Calculated properties

According to LDA + Landauer transport, the fcc Rh(111)/O/fcc Rh(111) junction with 3.6 O atoms per nm² (stacking from bottom to top, close-packed rows parallel, leads aligned) (remark: the same calculation in r2SCAN missed its lab check on sharp joins of pure metals; an idealized interface; its magnetic state is unsure) has a spin-up channel area-specific resistance of 0.361 fΩ m² and a spin-down specific resistance of 0.361 fΩ m².
At the r²SCAN + Landauer transport level, Co substituting for Ru at the Σ3 (112)[1-10] symmetric tilt grain boundary in CsCl-type RuAl (1.15 at/nm² of solute) (remark: this method missed its lab check on pure metals' clean boundaries; the functionals differ widely on the added resistance; what a magnetic solute adds depends strongly on the functional; the functionals differ on the solute's moment; may not be converged) shows a spin-up channel area-specific resistance of 1.59 fΩ m² and a spin-down specific resistance of 1.64 fΩ m².
At the r²SCAN + Landauer transport level, the Σ3 (110) twist grain boundary in bcc V (remark: this method missed its lab check; may be that of a magnetically ordered state, which other functionals don't give; its magnetic state is unsure; may not be converged) shows a spin-up channel area-specific resistance of 3.98 fΩ m² and a spin-down specific resistance of 4.00 fΩ m².
According to r²SCAN + Landauer transport, Σ11 (113)[1-10] symmetric tilt grain boundary of CaF2-structured CoSi2 with substitutional Co on Si sites (1.07 at/nm² of solute) (remark: this method missed its lab check on pure metals' clean boundaries; what a magnetic solute adds depends strongly on the functional; the functionals differ on the solute's moment; may not be converged) has a spin-up channel area-specific resistance of 3.32 fΩ m² and a spin-down specific resistance of 3.45 fΩ m².
At the PBEsol + Landauer transport level, Mn solute at the (10-12)[1-210] STGB in hcp Ru (substitutional solute on the Ru site, 2.92 atoms nm⁻²) (remark: the same calculation in r2SCAN missed its lab check on pure metals' clean boundaries; what a magnetic solute adds depends strongly on the functional; the functionals differ on the solute's moment; may not be converged) shows a spin-up channel area-specific resistance of 1.03 fΩ m² and a spin-down specific resistance of 1.03 fΩ m².
According to r²SCAN + Landauer transport, the (30-32) twin boundary in WC-type TaN (remark: this method missed its lab check on pure metals' clean boundaries; a lower structure may exist; sensitive to the cell, as the crystal has few channels) has a spin-up channel area-specific resistance of 387 fΩ m² and a spin-down specific resistance of 168 fΩ m².
According to LDA + Landauer transport, a pair of B20-CoSi(001) leads joined through 7.8 × 10¹⁴ atoms cm⁻² of chlorine (stacking from bottom to top, close-packed rows parallel) (remark: the same calculation in r2SCAN missed its lab check on sharp joins of pure metals; an idealized interface; sensitive to the cell, as the crystal has few channels; its magnetic state is unsure) has a spin-up channel area-specific resistance of 130 fΩ m² and a spin-down specific resistance of 130 fΩ m².
At the r²SCAN + Landauer transport level, the bcc Mo(110) / about 7 Å of melt-quenched MoO2 / bcc Mo(110) junction (the lowest in energy of 3 small samples, listed from the bottom up, close-packed rows parallel) (remark: this method missed its lab check on sharp joins of pure metals; a learned potential made the glass; the film has reacted with the leads) shows a spin-up channel area-specific resistance of 17.0 fΩ m² and a spin-down specific resistance of 15.4 fΩ m².